Computed values

At the DFT (PBEsol) level, hexagonal Fe5W (No. 189) (using the WNi5 cell parameters) shows an average distance from each atom to its closest neighbor of 2.454 angstrom and an average of the 12 shortest interatomic distances from the Fe site of 2.502 angstrom.

At the hybrid DFT (HSE06) level, CsPbInCl6 (P312) (-2.4% uniaxial strain along [11-20], other dimensions held) shows an average distance from each atom to its closest neighbor of 2.676 angstrom, a minimum first-shell coordination distance d_min of Pb of 2.880 angstrom and a longest Pb–neighbour distance in the first coordination sphere of 2.903 angstrom.